Simulation summary

PBE gives wurtzite indium nitride ((10-10) in-plane biaxial strain of +1.5%, no out-of-plane cell relaxation) an energy relative to the unstrained structure of 5.605 meV/atom and an average in-plane stress (tensile positive) of 3.938 GPa.
RPBE predicts that PbHCl [P6_3/mmc] has a cell volume per atom of 22 Å³/atom.
PBE+D3(BJ) gives In6Te2Se3S [Cm] ((010) in-plane biaxial strain of -4.5%, no out-of-plane cell relaxation) an energy relative to the unstrained structure of 27.38 meV/atom and an average in-plane stress (tensile positive) of -3.559 GPa.
MACE-MPA-0 (machine-learned potential) gives HfNbN2 [P3m1] (remark: doubtful: it relaxed to a cell whose proportions differ from the given one's by over 8%) a cell volume per atom of 14 Å³/atom.